Computed values

Task: estimate the HSE06 result for an In-on-Ga substitution in Ca2GaAl in #63 (1-in-8 replacement).
Answer: DOS within ~0.4 eV of EF 0.462 states/eV per atom

Task: estimate the BEEF-vdW result for a neutral vacant Sr site in Sr2ZnGa3Al4 in #115 (supercell size: 40 atoms).
Answer: DOS within ~0.4 eV of EF 0.297 states/eV per atom

Q: What does HSE06 give for RuCo2PtAl4 in #166?
A: The DOS within ~0.4 eV of EF is 0.306 states/eV per atom.

Task: estimate the vdW-DF3-opt1 result for V2NiCu in #123.
Answer: DOS within ~0.4 eV of EF 1.042 states/eV per atom

Task: estimate the PBEsol result for a Cd-on-Ga substitution in Y2Zn4GaAl3 in #115 (1-in-4 replacement).
Answer: DOS within ~0.4 eV of EF 0.274 states/eV per atom

Task: estimate the PBEsol result for ZrTiIr in C2/m (remark: doubtful: it relaxed to a cell whose proportions differ from the given one's by over 8%).
Answer: DOS within ~0.4 eV of EF 0.799 states/eV per atom

Q: What does r2SCAN give for a Cr-on-Mg substitution in magnesiocoulsonite (MgV2O4) (1-in-4 replacement) (remark: not the ground state; doubtful: the cells may differ in a second way, such as a distortion that only some of them made, so their differences needn't come from the stated change)?
A: The DOS within ~0.4 eV of EF is 0.361 states/eV per atom.

Q: What does r2SCAN give for Cu substituting for Pd in BaPdGa6 in P4/mmm (1 in 4)?
A: The DOS within ~0.4 eV of EF is 0.285 states/eV per atom.

Task: estimate the PBEsol result for a neutral Ti-on-In antisite in Ti3In in Fm-3m (32-atom cell).
Answer: DOS within ~0.4 eV of EF 1.467 states/eV per atom, electron spin polarization in an energy window around EF -6.43 % and maximum site-projected spin moment 1.201 Bohr magnetons

Q: What does SG4 give for a neutral vacant W site (site 4 of 4) in VW4CN4 in #156 (supercell size: 40 atoms)?
A: The DOS within ~0.4 eV of EF is 0.346 states/eV per atom.

Q: What does rev-vdW-DF2 give for a Bi-on-Te substitution in Pt2Se3Te in #10 (1-in-4 replacement)?
A: The DOS within ~0.4 eV of EF is 0.283 states/eV per atom.

Q: What does r2SCAN give for Re substituting for W (site 2 of 2) in TaW3Mo4 in Pmmm (1 in 12)?
A: The DOS within ~0.4 eV of EF is 0.449 states/eV per atom.